First-principles data

A neutral oxygen monovacancy in BiW₂O₆ (C2/c) was studied in r2SCAN meta-GGA, where its change of the net moment by a vacancy equals 0.00 μB. Within r2SCAN meta-GGA, a neutral O vacancy in AgAl11O17 (P63/mmc) is found to have a change of the net moment by a vacancy of 0.00 μB. A neutral selenium monovacancy in KPdSe (P2₁/c) was studied in r2SCAN meta-GGA, where its change of the net moment by a vacancy equals 0.00 μB. Within r2SCAN+rVV10, a neutral Se vacancy in KNdTeSe (R3m) (remark: 4f moments left out) is found to have a change of the net moment by a vacancy of 1.04 μB. A neutral Os vacancy in Er5OsGe3 (P63/mcm) was studied in r2SCAN meta-GGA (remark: 4f moments left out), where its change of the net moment by a vacancy equals 0.00 μB. A neutral indium monovacancy in InTi₄N₅ (C2/m) was studied in r2SCAN meta-GGA, where its change of the net moment by a vacancy equals 0.00 μB. A neutral Se vacancy in La4PtSe3 (Cmmm) was studied in r2SCAN+rVV10, where its change of the net moment by a vacancy equals 0.00 μB. Within r2SCAN meta-GGA, a neutral sulfur monovacancy in Sc₃SiS₂ (Immm) is found to have a change of the net moment by a vacancy of 0.00 μB.